Within HSE06-D3(BJ)//r2SCAN+rVV10, the reaction O-H* + Hf(NMe2)4 → O-Hf(NMe2)3* + HNMe2 (Hf(NMe2)4 = tetrakis(dimethylamido)hafnium) at a full inhibitor layer of butylphosphonic acid (bound by BuPO3H2 + OH* → PC4H10O3* + H2O; 3.4 per nm²), less one molecule per cell, on amorphous SiO2 with 4.1 OH per nm² (1.45 nm² cell) (remark: not checked against measurements; one patch of a glass that a learned potential made; the separated products may be too high; the slab has a lower form) is found to have a ΔEr for non-interacting reactants going to non-interacting products of -0.99 eV. COOH_ads → CO2_ads + H_ads on aluminum-terminated Al3Ta(110) was studied in RPBE//rev-vdW-DF2 (remark: not checked against measurements), where its reaction energy for separately adsorbed reactants and products equals 0.18 eV. the reaction Ni(CH3N(CH2)CH2CH(CH3)O)* → Ni* + CH3N(CH2)CH2CH(CH3)O* on Ni-terminated δ-Ni2Si(100) (axes b < a < c) was studied in r2SCAN+rVV10//rev-vdW-DF2 (remark: this method puts whole depositions too far uphill), where its reaction energy for separately adsorbed reactants and products equals -0.22 eV. The reaction MoCp2H2 → MoH2(C5H5)* + C5H5* (MoCp2H2 = bis(cyclopentadienyl)dihydridomolybdenum) on clean Pt(111) surface (1.07 nm² cell) was studied in optB88-vdW//r2SCAN+rVV10 (remark: not checked against measurements; its electronic state is in doubt; the path was followed in a higher electronic state), where its E(adsorbed products) − E(separated reactants) equals -3.11 eV. the reaction Si(CH3)3(N(C(CH3)(NCH3))(CH3))* → Me-amd* + Si(CH3)3* on Ru(0001) (Me-amd: N,N'-dimethylacetamidinate) was studied in optB88-vdW//rev-vdW-DF2 (remark: not checked against measurements), where its reaction energy for separately adsorbed reactants and products equals -0.72 eV. Within rev-vdW-DF2, the reaction AlF2* → AlF* + F* on Rh(111) (remark: this method puts whole depositions too far uphill) is found to have a reaction energy for separately adsorbed reactants and products of 1.05 eV. Within rev-vdW-DF2//r2SCAN+rVV10, the reaction O-H* + MoCl5 → O-MoCl4* + HCl at a full inhibitor layer of butylphosphonic acid (bound by BuPO3H2 + OH* → PC4H10O3* + H2O; 4.5 per nm²), less one molecule per cell, on hydroxylated m-ZrO2(-111) with 4.5 × 10¹⁴ bridging OH/cm² (1.33 nm² cell) (remark: not checked against measurements; a surface atom is drawn up, over an unknown barrier; other bonds change too; the reference layer relaxed to a lower form) is found to have an E(adsorbed products) − E(separated reactants) of -1.16 eV. Within rev-vdW-DF2, the reaction Si2H6* + Br* → SiH3SiH2* + HBr* on Si-terminated tetragonal WSi2(112) (remark: not checked against measurements) is found to have a reaction energy for separately adsorbed reactants and products of 0.62 eV. The reaction Ge-H* + SiH4 → Ge-SiH3* + H2 on Ge(100)-2×1:H, with a single H on every dimer atom (1.28 nm² cell) was studied in ωB97M-V//r2SCAN+rVV10 with a CCSD(T) cluster correction (remark: not checked against measurements; other bonds change too), where its E(adsorbed products) − E(separated reactants) equals -0.32 eV, its ΔEr for non-interacting reactants going to non-interacting products equals -0.28 eV and its energy of desorption of the volatile product equals 0.04 eV. The reaction C6H6N* + H* → aniline at a full inhibitor layer of aniline (bound by aniline + OH* → C6H6N* + H2O; 2.7 per nm²) on amorphous MoO3 with 4.1 OH per nm² (a model of molybdenum's native oxide) (1.46 nm² cell) was studied in HSE06-D3(BJ)//r2SCAN+rVV10 (remark: r2SCAN+rVV10 missed its lab check on layers' densities and losses; a structure isn't fully relaxed; one patch of a glass that a learned potential made), where its ΔE_rxn (separated products) equals 0.50 eV. the reaction CH3* → CH2* + H* on N-terminated ε-TaN(10-11) was studied in r2SCAN+rVV10//rev-vdW-DF2 (remark: not checked against measurements), where its reaction energy for separately adsorbed reactants and products equals -0.64 eV. The reaction SiH2Cl* → SiHCl* + H* (decomposition of an adsorbed fragment; the group's H moves to a surface Ge atom that is three or more bonds from its site, and its Si atom bonds to a surface Ge atom that is three or more bonds from its site) at the two atoms of one dimer (Ge-SiH2Cl and Ge-Cl) on otherwise clean Si(001)-2×1, with its top layer of Ge (2.36 nm² cell) was studied in RPBE//r2SCAN+rVV10 (remark: not checked against measurements), where its ΔEr to the product at the lowest-energy site found equals -0.02 eV. Within rev-vdW-DF2, Pt(CO)* fragmentation yielding Pt* and CO* on PtSi(011) with Si as the terminating layer (crystal axes b < a < c) (remark: this method puts whole depositions too far uphill) is found to have a reaction energy for separately adsorbed reactants and products of 1.42 eV. the reaction Al(iPr-amd)(C2H5)2* → Al(C2H5)2* + iPr-amd* on Al-terminated θ-CuAl2(001) (iPr-amd: N,N'-diisopropylacetamidinate) was studied in r2SCAN+rVV10//rev-vdW-DF2 (remark: this method puts whole depositions too far uphill), where its reaction energy for separately adsorbed reactants and products equals -0.25 eV. The reaction Hf(MeCp)2Me(OMe) → Hf(MeCp)2(OMe)* + Me* (Hf(MeCp)2Me(OMe) = methoxo(methyl)bis(methylcyclopentadienyl)hafnium) at a full inhibitor layer of butanethiol (bound by BuSH → C4H9S* + ½ H2; 6.1 per nm²), less one molecule per cell, on clean Cu(111) surface (1.48 nm² cell) was studied in optB88-vdW//r2SCAN+rVV10 (remark: not checked against measurements; a product has no bond to the surface, and might desorb; a surface atom is drawn up, over an unknown barrier), where its E(adsorbed products) − E(separated reactants) equals 0.83 eV. Within rev-vdW-DF2//r2SCAN+rVV10, the reaction N-[C3H7Cl2Si]* + HfCl4 → N-HfCl3* + [C3H7Cl2Si]Cl at a full inhibitor layer of trichloro(propyl)silane (bound by Si(nPr)Cl3 + H* → SiC3H7Cl2* + HCl; 2.6 per nm²) on amorphous Si3N4 film surface with NH2 and NH site densities of 4.3 and 4.3 nm⁻², respectively (1.16 nm² cell) (remark: not checked against measurements; its edge-sharing tetrahedra may be unusually reactive; one patch of a glass that a learned potential made; the slab has a lower form) is found to have an E(adsorbed products) − E(separated reactants) of 0.46 eV and a ΔEr for non-interacting reactants going to non-interacting products of 0.95 eV. Within r2SCAN+rVV10//rev-vdW-DF2, the reaction TiCpNCl* → TiNCl* + (Cp)* on N/Ti-terminated TiN(100) (remark: this method puts whole depositions too far uphill) is found to have a reaction energy for separately adsorbed reactants and products of 1.26 eV. Within HSE06-D3(BJ)//r2SCAN+rVV10, the etch step (*Si)GeH2(OH) → *Si(OH) + GeH2(g) (GeH2 leaving) on slab of Si(111) whose top-layer atoms are each capped with one H (1.15 nm² cell) (remark: r2SCAN+rVV10 missed its lab check on desorption) is found to have a reaction energy for infinitely separated products of 1.77 eV. the reaction PH2* → PH* + H* on Co(0001) was studied in r2SCAN+rVV10//rev-vdW-DF2 (remark: not checked against measurements), where its reaction energy for separately adsorbed reactants and products equals -0.39 eV. the decomposition of adsorbed Al(acac)Cl2 to adsorbed Al(acac)Cl plus one Cl adatom on the Al/Ir termination of IrAl(110) (acac: acetylacetonate) was studied in rev-vdW-DF2 (remark: this method puts whole depositions too far uphill), where its reaction energy for separately adsorbed reactants and products equals -0.28 eV. Within rev-vdW-DF2, the reaction MoH2Cp2* + H* → MoH2(Cp)* + CpH* on Mo(110) (remark: this method puts whole depositions too far uphill) is found to have a reaction energy for separately adsorbed reactants and products of -1.28 eV. Within rev-vdW-DF2, the reaction CHOH* → COH* + H* on Al/Sc-terminated Al3Sc(111) (remark: not checked against measurements) is found to have a reaction energy for separately adsorbed reactants and products of 0.55 eV. Within r2SCAN+rVV10//rev-vdW-DF2, SiClF2_ads → SiClF_ads + F_ads on silicon-terminated CoSi2(111) (remark: not checked against measurements) is found to have a reaction energy for separately adsorbed reactants and products of 0.39 eV. Within RPBE//rev-vdW-DF2, NH2_ads + O_ads → NH_ads + OH_ads over IrSi(011) with Si termination (cell axes b < a < c) (remark: not checked against measurements) is found to have a reaction energy for separately adsorbed reactants and products of 0.07 eV.